First-principles data

At the r²SCANh level, Al13Ga2La15Pb2O48 (R3) shows a calculated VBM–CBM gap of 4.56 eV.
At the r2SCAN level, CuAcSe2 (P2_1/c) shows a total magnetic moment per atom of 0.00 μB per atom.
At the r2SCAN level, Al3Mn2Li2 (I4/mmm) shows an E_form of -0.23 eV/atom.
According to r²SCAN+rVV10, Sm3Sc(HO2)(SeO4)4(OH)3·4H2O (P1) has a hole self-trapping energy of 1.61 eV and a single-particle level of the hole polaron measured from the VBM of 3.25 eV.
At the r2SCAN level, a (100)-oriented surface of Co4Zr7As8 (F-43m) (ISPIN = 1) (remark: may be polar) shows a surface formation energy of 1.41 J/m2.
At the the study of doping limits (r²SCAN+rVV10, against HSE06's band edges) level, ordered In0.5Al0.5As (Pna2_1) shows a p-type pinning energy relative to the VBM of -0.60 eV and an upper limit of the Fermi level under n-type doping, measured down from the CBM of -0.34 eV.
At the PBEsol level, V20PTe15 (Pm) (remark: the magnetic order is undecided) shows a largest atom-resolved magnetic moment of 0.89 μ_B, a saturation magnetic polarisation J_s of 0.00 T, a spin polarization ratio at the Fermi energy (absolute value) of 4 % and an energy by which FM order is favored over the best competing order of -11 meV per magnetic atom.
According to r²SCAN+rVV10, Sn4AgCs3 (P-4m2) has a bulk elastic modulus of 15 GPa.
According to r2SCAN, RuHf31O64 (P1) (remark: the magnetic order is undecided) has a largest atom-resolved magnetic moment of 1.13 μ_B and a saturation magnetic polarisation J_s of 0.02 T.
At the RPBE level, a (101)-oriented surface of Tc2P (Pnma) shows a non-dissociative N2 adsorption energy with the RPBE functional of -0.48 eV.
At the r2SCAN level, WRaS4 (P4/nbm) shows an E_form of -1.21 eV/atom.
At the r²SCAN+U level, Zn3La4O9 (Cc) shows a V/N of 13.9 Å^3/atom.